When Mn_1 on clean InP(110) (unreacted with the surface) is calculated with rev-vdW-DF2 (remark: the same calculation in r2SCAN+rVV10 missed its lab check; the intact adatom is only metastable), the binding energy relative to the free atom (positive = bound) is 2.37 eV.
We ran rev-vdW-DF2 on a single Mo adatom on bare hexagonal La2O3(0001) (unreacted with the surface) (remark: the same calculation in r2SCAN+rVV10 missed its lab check) and found that its binding energy relative to the free atom (positive = bound) is 1.18 eV.
We ran rev-vdW-DF2 on a single Sb adatom on β-Si3N4(10-10) with 4.5 NH2 and 4.5 NH per nm² (unreacted with the surface) (remark: the same calculation in r2SCAN+rVV10 missed its lab check) and found that its binding energy relative to the free atom (positive = bound) is 0.57 eV.
When a zinc adatom on rhodium (111) (unreacted with the surface) is calculated with r2SCAN+rVV10 (remark: this method missed its lab check; the slab's magnetism may be an artefact), the binding energy relative to the free atom (positive = bound) is 2.10 eV.
When a single Re adatom on a free monolayer of MoS2, with one top S in 16 missing (unreacted with the surface) is calculated with PBEsol (remark: the same calculation in r2SCAN+rVV10 missed its lab check), the binding energy relative to the free atom (positive = bound) is 5.13 eV.
We ran rev-vdW-DF2 on a single In adatom on hydroxylated monoclinic HfO2(-111), with 2.3 terminal OH and 2.3 bridging OH per nm² (unreacted with the surface) (remark: the same calculation in r2SCAN+rVV10 missed its lab check) and found that its binding energy relative to the free atom (positive = bound) is 1.37 eV.
When a single Mg adatom on Ti(0001) (unreacted with the surface) is calculated with PBEsol (remark: the same calculation in r2SCAN+rVV10 missed its lab check; the program warned about an electronic state; the slab's magnetism may be an artefact), the binding energy relative to the free atom (positive = bound) is 2.14 eV.
We ran PBEsol on a single Re_ad on bare, dimerized Ge(100) (buckled, p(2×2)) (surface reaction allowed) (remark: the same calculation in r2SCAN+rVV10 missed its lab check; an atom lies within the surface; it reacts with the surface, and a lower structure may well be missing) and found that its binding energy relative to the free atom (positive = bound) is 7.50 eV.